{"formula": "V2Se5", "sg": "P21/m", "xc": "r²SCAN+D3(BJ)", "DOS near E_F (about ±0.4 eV) [states/eV per atom]": 0.370, "spin polarization ratio near the Fermi energy [%]": 46.61, "max. atomic spin moment m_s [μ_B]": 1.479}
{"formula": "Al4Co5", "sg": "I4/mmm", "xc": "PBEsol+DMFT", "largest local d moment surviving at long times in the paramagnet [μ_B]": 0.638, "maximum equal-time d-shell moment [μ_B]": 1.514, "mass enhancement m*/m": 2.221}
{"formula": "FeCoPd₄Pt₁₀", "sg": "C2/m, #12", "xc": "DFT-HSE06", "magnetic moment per atom [μB per atom]": 0.64}
{"formula": "higher manganese silicide Mn₄Si₇", "case": "-0.8% uniaxial deformation along [001]", "xc": "DFT-r2SCAN", "lattice parameter a [Å]": 5.465, "c lattice constant [Å]": 17.01, "mass per unit volume [g/cm³]": 5.444, "average nearest-neighbour interatomic distance [Å]": 2.289, "d_min(Si–first shell) [Å]": 2.272, "longest Si–neighbour distance in the first coordination sphere [Å]": 2.877, "expt.": "unstrained Mn4Si7 (Mn4Si7 type, P-4c2): a = 5.534, c = 17.55 Å; unstrained Mn4Si7 (tetragonal Mn4Si7 type, P-4c2): density = 5.186 g/cm³"}
{"formula": "Li₂CdGeSe₂Te₂", "sg": "Fmm2, #42", "xc": "OFR2", "conduction-band effective mass [mₑ]": 0.27}
{"formula": "CdHfF₆", "sg": "P3̄, #147", "xc": "DFT-PBEsol", "conduction-band effective mass [mₑ]": 0.76}
{"formula": "Rh₄Co₅Ni", "sg": "P6̄m2, #187", "case": "+1% uniaxial deformation along [112̄0]", "xc": "BEEF-vdW", "magnetic moment per atom [μB per atom]": 1.07}
{"formula": "Mg₂AgAu₃Zn₁₀", "sg": "Cm, #8", "xc": "DFT-r2SCAN", "computed bandgap energy [eV]": 0.00}